Calculated properties

According to r2SCAN+SOC, CdPt2Ca2(010) surface (Immm) (11.6 Å film) has a work function Φ of 3.37 eV. At the DFT (PBEsol) level, In substituting for Zn in MgZnSi2O6 (C2/c) (1 in 4) (remark: doubtful: the cell isn't fully relaxed) shows a calculated largest Eg near the Fermi energy of 3.053 eV and a calculated gap between the highest occupied and lowest unoccupied levels of 0.000 eV. According to DD-r2SCANH, Al7P5As2 (R3m) has a calculated largest Eg near the Fermi energy of 2.197 eV and a calculated gap between the highest occupied and lowest unoccupied levels of 2.197 eV. At the DFT-LDA level, a neutral vacancy on the Ga sublattice (V(Ga)) (next to 3 P and 1 Sb) in GaInPSb (Cm) (36-atom cell, from the pure elements) (remark: doubtful: it includes the strain energy of another functional's geometry) shows a defect formation enthalpy ΔHf of 3.15 eV. According to DFT-LDA, Al3Pt2 (P-3m1) has a DOS within ~0.4 eV of EF of 0.193 states/eV per atom. According to PBEsol+DMFT, OsNbSb (F-43m) has a largest long-lived d-shell local moment in the paramagnetic state of 0.000 Bohr magnetons and a maximum instantaneous local moment of a d shell of 1.671 Bohr magnetons. At the r2SCAN meta-GGA level, Ga5Sb3Se3 (Pmm2) shows a bulk modulus K of 38 GPa. At the vdW-DF level, CdPb4Te5(100) surface (C2/m) (15.4 Å film) shows an ionization potential of 4.42 eV.